FrAgSnCl5F (P1) by r²SCAN+SOC => ΔEf -1.53 eV/atom
AlGa2B2P5 (Cm, #8) by r²SCAN+D4 => directionally averaged hole effective mass (harmonic mean) 0.289 m0
Ga3AlInBP6 (Cm, #8) by r2SCAN => theoretical band gap Eg 0.92 eV
ordered Sr0.5Ca1.5ScAg4Ge3 (Fmm2, #42) by PBEsol => electronic density of states near the Fermi level (within about 0.4 eV) 0.442 states/eV per atom, ΔE_mix vs. P-4m2 Ca2ScAg4Ge3 and P-4m2 Sr2ScAg4Ge3 1.985 meV/atom
HfSnS3Se (Imm2), (110) surface, 5.2 Å film by LDA (remark: doubtful: it includes the strain energy of another functional's geometry) => E_surf 0.57 J/m2
Ca2Cs2H2Cl3F (Fmmm, #69) by HISS (remark: doubtful: the cell and its end members may not have kept one structure) => ΔE_mix vs. P4/mmm CsCaHF2 and P4/mmm CsCaHCl2 25.29 meV/atom
Sr3SiS (Imma, #74) by PBEsol => ΔEf -0.98 eV/atom
PdIn (P213), (001) surface, 10.4 Å film by HSE06 (remark: doubtful: it includes the strain energy of another functional's geometry) => E_surf 0.95 J/m2
Au4YLa, (101)-cut slab, thickness of about 10 Å, with substitution of the outermost Au by Cu by HSE06 => theoretical band gap Eg 0.00 eV
Ga3Co4Ge (P4/mmm, #123) by r2SCAN => net magnetic moment μ 0.29 μB/atom
Zn4Ga6Al5In (C2/m) by MACE-MPA-0 (machine-learned potential) => G_VRH 7.06 GPa, modulus of elasticity (Hill average) 20.38 GPa, highest phonon frequency at q = 0 for the cell used in the calculation 193.3 cm^-1, ΔE_mix vs. Immm Zn2Ga3Al3 and Immm Zn2Ga3In3 18.03 meV/atom, Poisson's ratio from the Hill-averaged bulk and shear moduli 0.443, polycrystalline P-wave velocity 3.546 km/s
PdIr4Nb5(101) surface (P4/mmm, #123), film 11.2 angstroms in thickness by r2SCAN => average distance from each atom to its closest neighbor 2.697 Å, separation of the film's two opposite outermost atomic planes 10.41 Å, shortest interatomic contact 2.615 Å